Computed values

Crystal; Case; Functional; Remark; Lower limit of log10 of the uptake rate on Ru(0001) over that on chlorinated cristobalite (150 °C); Lower limit of log10 of the uptake rate on Ru(0001) over that on chlorinated cristobalite (250 °C); Lower limit of log10 of the uptake rate on Ru(0001) over that on chlorinated cristobalite (350 °C); Upper limit of log10 of the uptake rate on Ru(0001) over that on chlorinated cristobalite (150 °C); Upper limit of log10 of the uptake rate on Ru(0001) over that on chlorinated cristobalite (250 °C); Upper limit of log10 of the uptake rate on Ru(0001) over that on chlorinated cristobalite (350 °C)
bare Ru(0001) versus α-cristobalite SiO2(101) with 4.9 Cl per nm²; initial uptake of bis(cyclopentadienyl)ruthenium with no inhibitor, gas-phase precursor at a pressure of 10 Pa; transition-state theory on optB88-vdW//r²SCAN+rVV10 (no better than guessing on published processes); "r2SCAN+rVV10 missed its lab check on sticking probabilities; first steps on ideal surfaces, not a film's selectivity; the limits are for a further step that takes 1 s or no time; this approach missed its lab check on selectivity; uptake on Ru(0001) may be too high"; 66.0; 54.3; 46.3; 71.5; 60.9; 53.7